When ZrO2 (phase not stated) is measured, the electron affinity is 2.4 eV. Calculations on the (001) surface of rutile-type ZrO2 (P42/mnm) (9.7 Å film) with GGA-PBE yield an electron affinity (EA) of 2.02 eV.

With HSE06 hybrid DFT, we obtain for a (112̄0)-oriented CuPt-ordered In₂PAs surface (R3m, #160) (slab thickness = 8.4 Å) an electron affinity (EA) of 3.71 eV.

Calculations on a sheet of Ge2SSe (Pmc21) (4 layers) with rVV10 (remark: doubtful) yield an electron affinity (EA) of 3.59 eV.

Calculations on the (11-20) surface of CuPt-ordered Ga2PAs (R3m) (5.8 Å film) with GGA-PBE yield an electron affinity (EA) of 4.97 eV.

With r2SCAN meta-GGA, we obtain for the (11-20) surface of SrAlSnH (P3m1) (8.9 Å film) an electron affinity (EA) of 3.45 eV.

With GGA-PBE, we obtain for a (010)-oriented Cd₄SSeTe₂ surface (Cm, #8) (slab thickness = 6.6 Å) an electron affinity (EA) of 3.87 eV.

When Ga2O3 (C2/m) is measured, the electron affinity is 4 eV (approximate). With r²SCAN+D3(BJ), we obtain for a (0001)-oriented alpha-Ga₂O₃ surface (slab thickness = 6.7 Å) an electron affinity (EA) of 3.55 eV.

With GGA-PBEsol, we obtain for a (112̄0) slab of InScZnO₄ (indium scandium zinc oxide) (R3m, #160) (slab thickness = 8.5 Å) an electron affinity (EA) of 3.52 eV.

With DFT-LDA, we obtain for a 2D form of Ge₂TeSe (Pmc2₁, #26) (4-layer) (remark: doubtful) an electron affinity (EA) of 3.92 eV.

With PBE0@PBE, we obtain for a 2D form of InGaSSe (R3m, #160) (1L) an electron affinity (EA) of 3.87 eV.

Calculations on the (110) surface of zinc-blende SnC (F-43m) (5.3 Å film, hydrogen-capped) with PBE+D3(BJ) yield an electron affinity (EA) of 2.32 eV.

Calculations on a (010)-oriented BaPI surface (Cc, #9) (slab thickness = 12.7 Å) with PBE0@PBE (remark: doubtful: the cells may differ in a second way, such as a distortion that only some of them made, so their differences needn't come from the stated change) yield an electron affinity (EA) of 3.37 eV.

Calculations on a 2D form of GeSb₂Te₄ with GGA-PBEsol (remark: doubtful) yield an electron affinity (EA) of 4.19 eV.

With PBEsol+D3, we obtain for a 2D form of MgPb₃I₈ (magnesium lead iodide) (P2/m, #10) (1L) an electron affinity (EA) of 3.41 eV.

With HSE06@PBE, we obtain for a (100) slab of GaAl₄P₅ (gallium aluminum phosphide) (I4̄, #82) (slab thickness = 13.0 Å) an electron affinity (EA) of 4.51 eV.

Measurements on the (110) surface of GaAs (F-43m) find an electron affinity of 4.07 eV (single crystal, (110) face, photoelectric threshold minus gap). With HSE06@PBE, we obtain for a (110) slab of GaAs (gallium arsenide) (slab thickness = 14.2 Å) an electron affinity (EA) of 3.95 eV.

Calculations on a (112̄0) slab of InGaP₂ (indium gallium phosphide) (P3m1, #156) (slab thickness = 6.0 Å) with PBEsol+D3 yield an electron affinity (EA) of 4.47 eV.

With GGA-PBEsol, we obtain for a slab cut parallel to the (111) plane of SrF₂ (strontium fluoride) (approximately 10 Å thick) an electron affinity (EA) of 1.29 eV.

With PW91, we obtain for a (112̄0)-oriented YSeH surface (P6̄m2, #187) (slab thickness = 9.5 Å) an electron affinity (EA) of 3.16 eV.

With GGA-PBE, we obtain for a (001)-oriented GeSi₃ surface (Cmcm, #63) (H-passivated thin film, t = 7.8 Å) an electron affinity (EA) of 3.46 eV.

In experiments on SiO2 (amorphous), the electron affinity is 0.9 eV (298 K). With PW91, we obtain for a (0001)-oriented α-quartz SiO₂ surface (slab thickness = 5.5 Å) an electron affinity (EA) of 4.77 eV.

Calculations on a (001) slab of reidite (ZrSiO₄) (I4₁/a, #88) (slab thickness = 5.3 Å) with GGA-PBE yield an electron affinity (EA) of 3.27 eV.

With r2SCAN meta-GGA, we obtain for a (112̄0)-oriented Ga₂CO surface (P3m1, #156) (slab thickness = 6.7 Å) an electron affinity (EA) of 5.19 eV.

Calculations on a 2D form of W₂MoS₆ (tungsten molybdenum sulfide) with HSE06@PBE yield an electron affinity (EA) of 3.46 eV.

Experimentally, HfO2 (phase not stated) has an electron affinity of 2.5 eV. Calculations on a (100)-oriented tetragonal HfO₂ surface (slab thickness = 5.4 Å) with GGA-PBEsol yield an electron affinity (EA) of 2.10 eV.

Calculations on a (112̄0)-oriented Pb₃SSeTe surface (P3m1, #156) (slab thickness = 4.3 Å) with DFT-LDA yield an electron affinity (EA) of 3.57 eV.

Experiment gives the (110) surface of GaSb (F-43m) an electron affinity of 4.06 eV (single crystal, (110) face, photoelectric threshold minus gap). Calculations on the (110) surface of zinc-blende GaSb (F-43m) (4.4 Å film) with PW91 yield an electron affinity (EA) of 3.72 eV.

As measured, Si3N4 (amorphous) has an electron affinity of 2.1 eV. Calculations on a (0001)-oriented beta-Si₃N₄ surface (P6₃/m, #176) (slab thickness = 5.8 Å) with vdW-DF-cx yield an electron affinity (EA) of 3.88 eV.

With HSE06@PBE, we obtain for the (100) surface of CsRbO2 (Imm2) (10.5 Å film) an electron affinity (EA) of 0.91 eV.

Calculations on the (0001) surface of alpha-quartz BeF2 (P3121) (5.2 Å film) with GGA-PBEsol yield an electron affinity (EA) of 2.35 eV.

With GGA-PBEsol, we obtain for a (112̄0) slab of GaAlP₂ (gallium aluminum phosphide) (P3m1, #156) (slab thickness = 7.8 Å) an electron affinity (EA) of 3.88 eV.

Calculations on a (112̄0)-oriented InGaNSb surface (P3m1, #156) (slab thickness = 7.7 Å) with GGA-PBE yield an electron affinity (EA) of 4.25 eV.